Computed values

compound	symmetry	functional	cell volume per atom [Å³/atom]
MgBe2P2	P-3m1	DFT-HSE06	14.2
Mg3CuO4	Pm-3m	r2SCAN-L	9.2
RbCdInIBr5	P1	DFT-PBEsol	37.2
Ba2SrAu3Zn6Ga3	Fmm2	DFT-r2SCAN	21.7
GaAl5SbAs5	Pmm2	DFT-r2SCAN	23.8
Ti6Cu4In5Pb	Amm2	PET-OMat-S (machine-learned potential)	17.8
MgHfCd2	P4/mmm	GAM	21.7
Mn5Te4	I4/m	MACE-MPA-0 (machine-learned potential)	20.1
Hf3ZrCo4Ni4In4	P-43m	SevenNet-l3i5 (machine-learned potential)	15.6
SnTe2	P-3m1	SG4	29.6
CaMgP2Te5Se	P1	r2SCAN+D3(BJ)	30.5
Cu6Se3SCl4	R3	MACE-MPA-0 (machine-learned potential)	22.8